Ga dangling bond with two As and one O back-bond near the Al₂O₃/cation-terminated In₀.₅Ga₀.₅As(001) interface, 0.5 Å into the In0.5Ga0.5As from interface 2, the lower cation-terminated (001) face of In0.5Ga0.5As against Al2O3, total charge 0, reaction: Ga-H + HF → Ga-F + H2 | r²SCAN+rVV10 (remark: one path at one site in one model; not checked against measurements) | forward barrier 0.13 eV | reverse barrier 0.81 eV | reaction energy (final less initial state) -0.68 eV
substrate-free MoS₂ monolayer with sulfur vacancies on 1/16 of its top-face S sites and adsorbed H₂, associative (non-dissociative) adsorption at 0.72 nm⁻² | r²SCAN+rVV10 (remark: at best metastable, as a reacted form is lower in r2SCAN+rVV10) | net Bader charge on the adsorbate 0.00 e | vacuum level shift on adsorption 0.00 eV